formula	space group	case	theory	remark	result
Ta(NH2)Cl(ads) → Ta(NH)Cl(ads) + H(ads) on ε-TaN(10-11) (N termination)	-	-	r²SCAN+rVV10//rev-vdW-DF2	this method puts whole depositions too far uphill	reaction energy with each species adsorbed separately -1.07 eV
gaseous Ta2(NEt2)4Cl6	-	from the crystal with space group P-1, 2 formula units per primitive cell	rev-vdW-DF2	-	dipole moment magnitude 0.00 D; d_avg(Ta–Cl) 2.487 Å; d_avg(Ta–N) 1.969 Å
a-InGaZnO4 model prepared by cooling at 270 K/ps	-	Ga atom (bonded to 5 O; 3.86 Å from the defect) at an O vacancy (charge 0; the missing O was bonded to 2 In and 2 Zn; nearest metals Zn at 1.7 Å, In at 1.9 Å, In at 2.1 Å, Zn at 2.6 Å and Zn at 3.2 Å)	DFT-r2SCAN	not checked against measurements; a learned potential made the glass; with the core hole its sign may differ	Ga 1s XPS binding energy shift (initial-state approximation) referenced to the mean of all Ga sites in the defect-free film -0.08 eV; Ga 1s BE shift (initial state only, same atom, defective minus pristine) 0.09 eV
hydrogen-terminated Si(111) surface	-	reaction H(g) + H* → H2(g) (abstraction by a radical) at a surface Si atom, A = 1.15 nm² per surface cell	r²SCAN+rVV10	-	ΔE_ZPE of the overall reaction, from separated reactants to separated products 0.06 eV
gas-phase reaction MgEtCl → MgCl + Et	-	-	ωB97M-V//PBE0-D3(BJ) in PySCF	not checked against measurements	bond dissociation energy at 298 K (as an enthalpy) 244.5 kJ mol⁻¹
hydroxylated α-cristobalite SiO2(101) with 4.9 single silanols per nm²	-	reaction O-Hf(NEtMe)2(OH)* + H2O → O-Hf(NEtMe)(OH)2* + HNEtMe (co-reactant's ligand exchange; following O-H* + Hf(NEtMe)4 → O-Hf(NEtMe)3* + HNEtMe and then O-Hf(NEtMe)3* + H2O → O-Hf(NEtMe)2(OH)* + HNEtMe; the grafted Hf is bonded to one O and one OH of the surface), A = 1.63 nm² per surface cell	r²SCAN+rVV10	-	zero-point vibrational energy (ZPVE) correction to the barrier height, measured from the adsorbed state -0.08 eV; ZPE(TS) − ZPE(separated reactants) 0.03 eV; zero-point vibrational contribution to ΔE_ads in the pre-reaction state 0.11 eV; ΔE_ZPE of the overall reaction, from separated reactants to separated products 0.07 eV
cubic AuAl2	#225	migration of the Cl interstitial	DFT-r2SCAN	not checked against measurements; the barrier differs much at the rougher settings that chose the path; reaching this path from the most stable site may cost more	Em (3D diffusion, without ZPE) 0.34 eV; activation barrier for 3D migration including zero-point vibrational energy 0.35 eV
B11 TiAu	#129	crystal structure from r2SCAN	DFT-r2SCAN	-	ρλ along the a axis at constant λ 11.3 ×10⁻¹⁶ Ω m²; c-axis ρ₀λ figure of merit in the constant-mean-free-path approximation 27.1 ×10⁻¹⁶ Ω m²; resistivity-mean free path product ρλ in the constant-λ approximation (from the orientationally averaged conductivity) 14.0 ×10⁻¹⁶ Ω m²
Co(0001) surface reaction Cp + O → cyclo[CCHCHCHCH] + OH (all species adsorbed)	-	-	r²SCAN+rVV10//rev-vdW-DF2	not checked against measurements	reaction energy with each species adsorbed separately 0.81 eV
gas-phase reaction HfPh(NMe2)3 → Hf(NMe2)3 + Ph	-	-	a collision-limit estimate on ωB97M-V//PBE0-D3(BJ)	not checked against measurements	log10 of an upper bound on the high-pressure rate constant in s⁻¹ at 200 °C -23.7; log10 of an upper bound on the high-pressure rate constant in s⁻¹ at 300 °C -16.2; log10 of an upper bound on the high-pressure rate constant in s⁻¹ at 400 °C -10.9
gaseous GeMe2(vinyl)	-	name: dimethyl(vinyl)germanium	ωB97X-D3(BJ)	-	minimum Ge–C distance between central atom and ligand 1.936 Å; largest Ge–C separation between centre and ligand 1.960 Å; smallest C–Ge–C valence angle 110 degrees; largest ∠C–Ge–C 111 degrees
the gas-phase dissociation BH2(OSiMe3) → BH(OSiMe3) + H	-	-	ωB97M-V//ωB97X-D3(BJ)	not checked against measurements	bond dissociation energy (BDE) at 0 K 4.38 eV
MFM capacitor at V = 0 (film: Pca21 Hf0.5Zr0.5O2 (001), both electrodes: Mo (110))	-	8 cation planes thick, ordered alloy, bcc Mo strained to fit the film, abrupt single-domain model, polarization counted from cubic fluorite, with 1/2 O added and 1/2 H added for each outermost cation at its top interface, at the bottom electrode	PBEsol on r²SCAN+rVV10 geometries	the same calculation in r2SCAN+rVV10 missed its lab check; includes any change in the interface's bonding	ΔΦB for electrons (P away from electrode − P toward electrode) 0.18 eV
gas-phase silylation Rh(C2H4)2Cp + SiH4 → Rh(C2H4)2(SiH3) + CpH	-	-	ωB97M-V//ωB97X-D3(BJ)	not checked against measurements	ΔHr(T = 298 K) 106.6 kJ mol⁻¹; ΔG of reaction at 100 °C and 1 bar 92.5 kJ mol⁻¹; ΔG of reaction at 200 °C and 1 bar 88.4 kJ mol⁻¹; ΔG of reaction at 300 °C and 1 bar 84.2 kJ mol⁻¹; ΔG of reaction at 400 °C and 1 bar 80.0 kJ mol⁻¹
hydroxylated anatase TiO2(001), with 4.7 terminal OH per nm²	-	reaction O-H* + O-Ti(OiPr)3* → (O)2Ti(OiPr)2* + iPrOH (later ligand exchange; following O-H* + Ti(OiPr)4 → O-Ti(OiPr)3* + iPrOH; the grafted Ti is bonded to one O and one OH of the surface), 1.28 nm² cell	RPBE//r²SCAN+rVV10	r2SCAN+rVV10 missed its lab check on barriers	energy barrier 0.01 eV; reverse activation barrier measured from the adsorbed final state 0.06 eV; overall activation energy, largest rise from any state to a later one, with desorption included 0.20 eV
L12 Pt3Ag	-	crystal structure from r2SCAN	DFT-PBEsol	-	Sharvin conductance per unit area through the (001) plane 1.09 ×10¹⁵ S/m²; Sharvin conductance per unit area through the (110) plane 1.09 ×10¹⁵ S/m²; Sharvin conductance per unit area through the (111) plane 1.06 ×10¹⁵ S/m²
SiF3 adsorbed on the silicon-terminated (112) face of tetragonal MoSi2 already covered with 14.5 fluorine atoms per square nanometer	-	in-plane cell area 1.24 nm²	rev-vdW-DF2	the surface itself rearranges; the layer rearranges into a higher form than its reference, and a lower one may exist; an adsorbed state may be short-lived; the layer has a lower arrangement that the search missed; may include a further rebuilding of the surface	net Bader charge of the adsorbate 0.04 e; adsorption-induced work function change 0.13 eV; ω_max of the adsorbate (harmonic) 940 1/cm
Cu2O(100) with 5.6 bridging OH per nm² (a model of copper's native oxide)	-	reaction C6H6N* + H2 → aniline + H* at a full inhibitor layer of aniline (bound by aniline + OH* → C6H6N* + H2O; 4.2 per nm²), 1.43 nm² cell, gas at 10 Pa	transition-state theory on rev-vdW-DF2//r²SCAN+rVV10	r2SCAN+rVV10 missed its lab check on layers' densities and losses; a higher saddle may lie on the way; a lower path may exist	log10 of the reverse rate constant in s⁻¹ at 250 °C 3.7; log10 of the reactive sticking coefficient at 250 °C -16.8
4H-SiC	-	migration of the vanadium interstitial, path: the lowest for long-range travel within one plane, charge +2	DFT-HSE06	the supercell may bias an open shell's anisotropy; not checked against measurements	ΔP_min, lowest principal value of the transition-state elastic dipole tensor less the orientational average of the ground-state one (P > 0 for expansion) -7.1 eV; middle eigenvalue of ΔP = P_saddle − ⟨P_ground state⟩, with ⟨ ⟩ the average over orientations (positive for lattice expansion) 2.4 eV; highest principal value of the activation elastic dipole tensor (saddle point minus orientation-averaged ground state, positive for expansion) 25.2 eV
clean (100) surface of TiN	-	bis(cyclopentadienyl)ruthenium adsorbed on a full inhibitor layer of bis(dimethylamino)dimethylsilane (bound by SiMe2(NMe2)2 → SiC4H12N* + C2H6N*; 1.1 per nm²), lateral cell area 1.78 nm², under 10 Pa of gas	transition-state theory on rev-vdW-DF2//r²SCAN+rVV10	not checked against measurements; its electronic state is in doubt; with estimated vibrations	base-10 logarithm of the equilibrium fractional coverage of the intact adsorbate at 250 °C, without reactions -8.1
bare monoclinic ZrO2(-111)	-	Si atom (in F3Si; bonded to 3 F, and to O of the surface) of reacted SiF4 (split into F3Si (on O and Zr) and F (on Zr)), coverage 0.75 per nm²	HSE06 ΔSCF on r²SCAN+rVV10 geometries	not checked against measurements; other products may be lower	EB(Si 2p3/2) − EB(Si 2p3/2 of Si bonded to 4 F in gas-phase SiF4) -2.38 eV
the reaction HCHO* → CH2* + O* on Al-terminated Al3Ti(110)	-	-	harmonic transition-state theory on optB88-vdW//rev-vdW-DF2	the same calculation in rev-vdW-DF2 missed its lab check on barriers	log10(kf/s⁻¹) at 200 °C 9.3; log10(kf/s⁻¹) at 300 °C 10.0; log10(kf/s⁻¹) at 400 °C 10.5; 300 °C reverse rate constant per site at unit coverages, log10(k/s⁻¹) -7.1; log10 of the reactive sticking probability at 300 °C 0.0
bare W(110)	-	reaction Zr(NMe2)4 → Zr(NMe2)3* + NMe2* (Zr(NMe2)4 = tetrakis(dimethylamido)zirconium) at a full inhibitor layer of acetylacetone (enol) (bound by Hacac → C5H7O2* + ½ H2; 2.7 per nm²), 1.48 nm² cell	r²SCAN+rVV10	not checked against measurements; from a constrained structure, not a true saddle; the inhibitors move aside, over an unknown barrier	TS energy relative to separated reactants 1.39 eV; activation energy from the adsorbed state 2.18 eV; transition-state destabilization by the inhibitor (positive if raised), inhibited minus uninhibited surface at their respective best sites 5.11 eV
gas-phase dissociative ionization e⁻ + ZrMe(OMe) → Zr(OMe)⁺ + CH3 + 2 e⁻	-	-	B2GP-PLYP-D3(BJ)//ωB97X-D3(BJ)	not checked against measurements; a ground state's spin is unsure	0 K thermochemical limit for the reaction 8.66 eV